Computed values

a-HfO$_2$ with a crystalline CdW metal gate, with 7 interfacial O atoms per nm² | DFT-r2SCAN (remark: a learned potential made the glass) | work function of the metal surface exposed by separating the interface 4.930 eV | unrelaxed work of adhesion 1.944 J m⁻²
interface of GeSn (Sn fraction 0.0625) with ZnSSe (Se fraction 0.9375), coherently strained to (110)-oriented Ge | HSE06 + SOC | valence-band offset (first layer minus the second layer) 1.720 eV | calculated band gap of the first layer 0.482 eV | calculated band gap of the second layer 2.328 eV
a-ZrO$_2$ with a largely disordered AlAu metal gate, with 7 interfacial O atoms per nm² | r2SCAN with HSE06 band edges (remark: a learned potential made the glass; doubtful) | p-type Schottky barrier 3.908 eV
cadmium tin arsenide (100) [I-42d]/CdZnTe$_2$(001) [P-4m2] [zincblende (100)] junction, lattice match 3 | r2SCAN+rVV10 (remark: not checked against measurements) | valence-band offset (film minus the substrate) 0.34 eV | conduction-band offset (film minus the substrate) -0.78 eV
copper indium diselenide (101) [I-42d]/tungsten diselenide (0001) [P6$_3$/mmc] junction | r2SCAN+rVV10 with HSE06 band edges | valence-band offset (film minus the substrate) -0.49 eV | conduction-band offset (film minus the substrate) -1.17 eV
interface of lanthanum yttrium oxide with LaSc$_{0.25}$Lu$_{0.75}$O$_3$, coherently strained to (001)-oriented LaSc$_{0.25}$Lu$_{0.75}$O$_3$ | a dielectric-dependent hybrid + SOC | valence-band offset (first layer minus the second layer) -0.424 eV | calculated band gap of the first layer 6.877 eV | calculated band gap of the second layer 6.296 eV
film of silica(10-10) [P3$_2$21] on molybdenum mononitride (11-20) [P6$_3$mc] | r2SCAN+rVV10 (remark: an idealized interface; this method failed its lab check) | ion-relaxed inverse interfacial capacitance C$_i$⁻¹ -1.0 m²/F | ΔEOT (relaxed ions) -0.3 Å
Fd-3m ZrW2(110) on P-4m2 Si3Ge(112) [diamond structure (110)] | r2SCAN+rVV10 | minimum interfacial distance 2.40 Å | interface dipole Δ -0.90 eV